{"formula": "reaction Ni(CH2CHCH2)Cp(g) + 2 SiH3CH3(g) → NiSi2(s) + CpH(g) + 3/2 C2H2(g) + 7/2 H2(g) + 2 CH3(g)", "xc": "rev-vdW-DF2", "remark": "this method missed its lab check, putting depositions too far uphill", "reaction energy (electronic) [eV]": 5.94, "ΔG_rxn (200 °C, each gas at 1 bar) [eV]": 2.26, "ΔG_rxn (300 °C, each gas at 1 bar) [eV]": 1.61, "ΔG_rxn (400 °C, each gas at 1 bar) [eV]": 0.95}